Computed values

When FeSi2C6P6 (#162) is calculated with r²SCAN+rVV10, the lowest optical phonon at the zone centre (negative if imaginary) is 39.19 cm⁻¹.
We ran WC on SnC (R3m) and found that its calculated smallest direct gap is 0.970 eV.
We ran PBEsol on AgNiB2Br8 (#164) and found that its net magnetic moment is 0.1 μB/atom.
When Sn4SiGe3 (#160) is calculated with HSE06, the calculated band gap is 0.0 eV.
We ran r2SCAN on Sr2Ge3O8 (#12) and found that its formation energy is -2.4 eV/atom.
When PdGeS (Pca21) is calculated with HSE06+BSE, the median energy of the optical transitions is 2.463 eV.
When GeSiC2 (#160) is calculated with rev-vdW-DF2 (remark: without LO-TO splitting), the highest zone-center phonon frequency is 896 cm-1.
We ran MACE-MPA-0 (machine-learned potential) on LuSnO (P4/nmm) and found that its shear modulus (Hill average) is 26.88 GPa, its Young's modulus (Hill average) is 71.97 GPa, its elastic constant C11 is 112.9 GPa, its elastic constant C12 is 40.90 GPa, its elastic constant C13 is 59.54 GPa and its elastic constant C33 is 133.2 GPa.
When In2AsP (#44) is calculated with PBEsol, the volume is 21 Å³/atom.
When Pt2Mg4YSr (#38) is calculated with PBEsol (remark: without LO-TO splitting), the highest zone-center phonon frequency is 265 cm-1.
When BiCs4PO5 (#8) is calculated with PBEsol, the lowest optical phonon at the zone centre (negative if imaginary) is 22.01 cm⁻¹, the mean electronic relative permittivity is 3.737, the onset of strong absorption (10 per μm) is 2.023 eV, the reflectance at 589 nm is 24.87 %, the refractive index at 589 nm is 2.704 and the extinction coefficient at 589 nm is 0.822.
When Mg2SiSe4 (#164) is calculated with PBEsol (remark: doubtful), the mean electronic relative permittivity is 6.402 and the long-wavelength refractive index (mean over directions) is 2.530.
We ran r2SCAN on Al2NiSr (#63) and found that its volume is 21 Å³/atom.
We ran rev-vdW-DF2 on Sn4HfS8Se2 (#12) (under biaxial strain of -1.5% in the (001) plane) and found that its energy relative to the unstrained cell is 2.897 meV/atom and its mean in-plane stress, positive in tension is -1.291 GPa.
We ran N12 on Ta11Mo (Cmmm) and found that its density of states within about 0.4 eV of the Fermi level is 1.199 states/eV per atom.
When C5H4N2O3Te2 (#2) is calculated with PBEsol+D3 (remark: doubtful), the hole mass (harmonic mean over directions) is 1.753 m_e.